First-principles data

[HSE03] Cu2Au2Ag (space group C2/c, #15), (001)-plane biaxial strain: +1.5%, cell clamped out of plane: average DOS within approximately ±0.2 eV of the Fermi level = 0.242 states/eV per atom, energy relative to the unstrained structure = 5.583 meV per atom, avg. in-plane stress (+ = tension) = 3.643 GPa